At the DSH level, Li2HgGeS2Se2 (space group Fmm2) (+2% biaxial strain in the (001) plane, other dimensions held) shows a computed minimum direct energy gap of 2.515 eV.
According to HSE, Fe<sub>3</sub>AlInSi<sub>3</sub> (space group P-1, no. 2) has a computed minimum direct energy gap of 1.064 eV.
At the GGA-PBEsol level, Cs2NaLi2Br5 (space group P1) (+1.5% uniaxial strain along [100]) (remark: doubtful: the cell's symmetry or starting geometry may have kept it from a lower structure) shows a computed minimum direct energy gap of 4.096 eV.
At the r²SCAN level, Ag2AlBO4 (space group I-4) shows a computed minimum direct energy gap of 1.624 eV.
According to GGA-PBEsol, LaTlS2 (space group R-3m) has a computed minimum direct energy gap of 2.376 eV.
According to HSE06+D3(BJ), C<sub>7</sub>H<sub>8</sub>Se (space group P2<sub>1</sub>, no. 4) (at 2 GPa) has a computed minimum direct energy gap of 3.968 eV.
According to r²SCAN, SnPSe (space group Pnna, no. 52) (-3% biaxial strain in (001), no Poisson relaxation) has a computed minimum direct energy gap of 1.722 eV.
At the GW (G0W0 from HSE06) level, C<sub>16</sub>H<sub>4</sub>Cl<sub>4</sub>N<sub>4</sub> (space group P-1, no. 2) shows a computed minimum direct energy gap of 3.380 eV.
At the evGW@r2SCAN level, Rb<sub>3</sub>SF (space group Pm-3m, no. 221) shows a computed minimum direct energy gap of 4.839 eV and a median optical transition energy E<sub>med</sub> of 9.541 eV.
At the HSE level, La<sub>3</sub>Y<sub>2</sub>AlO<sub>9</sub> (space group P3m1, no. 156) (using the La<sub>3</sub>Y<sub>2</sub>ScO<sub>9</sub> cell parameters) shows a computed minimum direct energy gap of 3.834 eV.
At the HSE06+D3(BJ) level, C6N6O3 (space group P21) (+2.25% biaxial strain in the (001) plane) shows a computed minimum direct energy gap of 3.951 eV.
According to HSE, cadmium(II) selenide (space group I-43m, no. 217) has a computed minimum direct energy gap of 1.971 eV and a median optical transition energy E<sub>med</sub> of 5.767 eV. Measurements on CdSe (P63mc) find a band gap of 1.8 eV (295 K).
According to r2SCAN+rVV10, In<sub>3</sub>AlNP<sub>3</sub> (space group Amm2, no. 38) (using the Ga<sub>3</sub>AlNP<sub>3</sub> cell parameters) (remark: doubtful: the gap is so narrow that the bands may be crossed or inverted) has a computed minimum direct energy gap of 0.249 eV.
According to r2SCAN0, Cu<sub>2</sub>ZnIn<sub>2</sub>Se<sub>5</sub> (space group Cm, no. 8) has a computed minimum direct energy gap of 1.587 eV.
At the HSE level, YHfNO<sub>2</sub> (space group I2<sub>1</sub>2<sub>1</sub>2<sub>1</sub>, no. 24) shows a computed minimum direct energy gap of 4.249 eV and a direction-averaged hole mass m<sub>h</sub> (harmonic mean) of 0.964 m₀.
According to HSE, SrPdSb<sub>2</sub>O<sub>6</sub> (space group R3, no. 146) (using the SrPdBi<sub>2</sub>O<sub>6</sub> cell parameters) has a computed minimum direct energy gap of 1.732 eV.
According to HSE, BeAs<sub>2</sub> (space group C2/c, no. 15) (+1.6% biaxial strain in (001), no Poisson relaxation) has a computed minimum direct energy gap of 1.039 eV, a direction-averaged hole mass m<sub>h</sub> (harmonic mean) of 0.217 m₀, an E(ε) − E(0) of 5.308 meV atom⁻¹ and a mean in-plane stress σ<sub>∥</sub> (positive = tensile) of 2.805 GPa.
At the DD-RSH-CAM level, Al<sub>6</sub>N<sub>5</sub>As (space group R3, no. 146) ((0001) biaxial strain, ε = +1%) shows a computed minimum direct energy gap of 3.368 eV.
According to DFT-LDA, Sc3InAlN5 (space group R3m) has a computed minimum direct energy gap of 1.511 eV.
At the HSE level, Cd<sub>2</sub>HgSe<sub>3</sub> (space group P3m1, no. 156) shows a computed minimum direct energy gap of 0.456 eV.
According to GGA-PBEsol, Cs3VO4 (space group Imm2) (on the lattice of Cs3TaO4) has a computed minimum direct energy gap of 3.355 eV.
At the HSE level, tetragonal calcium titanium trioxide (space group I4/mcm, no. 140) (under uniaxial strain of +1.5% in the [110] direction) shows a computed minimum direct energy gap of 3.806 eV, an E(ε) − E(0) of 2.254 meV atom⁻¹ and a uniaxial stress (tension positive) of 4.219 GPa. When unstrained CaTiO3 (orthorhombic perovskite, Pnma) is measured, the smallest direct gap is 3.5 eV (Gamma-Gamma, approximate).
According to HSE, MgHg3S4 (space group R3m) (+2% uniaxial strain along [1-100], other dimensions held) has a computed minimum direct energy gap of 0.903 eV, an E(ε) − E(0) of 2.715 meV atom⁻¹ and a uniaxial stress (tension positive) of 1.767 GPa.
At the GW (G0W0 from HSE06) level, AuSbTe (space group C2/c) shows a computed minimum direct energy gap of 1.060 eV.